Computed values

compound & symmetry & case & theory & remark & formation energy [eV/atom] & observed \\
\hline
cubic Pt$_6$Hf$_2$B & Fm$\bar{3}$m & - & DFT (LDA) & doubtful: it includes the strain energy of another functional's geometry & -0.8 & - \\
TaNbC2 & P2/m & P2/m order & PET-MAD-S 1.6 (machine-learned potential) & - & -0.7 & - \\
CuSe & C2/m & - & DFT (r2SCAN) & - & -0.1 & CuSe (α, P63/mmc): formation enthalpy = -39.5 kJ/mol (298.15 K, direct synthesis calorimetry) \\
tetragonal Ga$_2$Al & I4/mmm & - & WC & doubtful: it includes the strain energy of another functional's geometry & 0.0 & - \\
orthorhombic NbBa$_3$O$_5$ & Immm & - & MS-PBEl & doubtful: it includes the strain energy of another functional's geometry & -2.6 & - \\
Cd$_{2}$HfN$_{4}$Zr & P2/m & - & DFT (r2SCAN) & - & -0.9 & - \\
SrCu & I4/mmm & - & PET-OMAD-S (machine-learned potential) & - & 0.0 & - \\
tetragonal Al$_8$Fe$_4$La & I4/mmm & ferromagnetic configuration & DFT (r2SCAN) & - & -0.3 & - \\
γ-Nb$_4$N$_3$ & I4/mmm & - & PET-MAD-S 1.6 (machine-learned potential) & - & -1.2 & - \\
rhombohedral Pb$_6$Sn$_3$Si$_5$ & R3m & - & DFT-PBEsol & - & 0.4 & - \\
orthorhombic Al$_4$RhCo$_5$WTi & Pmmm & - & DFT-PBEsol & - & -0.4 & - \\
monoclinic PdPt$_3$Hf$_4$ & Pm & - & r²SCAN+rVV10 & - & -1.1 & - \\
monoclinic Sn$_6$Ru$_5$Mn & C2/m & - & r²SCAN+rVV10 & - & -0.1 & - \\
orthorhombic CdZn$_2$Te$_3$ & Cmc2$_1$ & - & DFT (r2SCAN) & - & -0.6 & - \\
rhombohedral MnLa$_2$CoO$_6$ & - & - & DFT (r2SCAN) & - & -2.8 & - \\
In2CF2 & P-3m1 & - & RPA@r²SCAN & doubtful: it includes the strain energy of another functional's geometry & -0.9 & - \\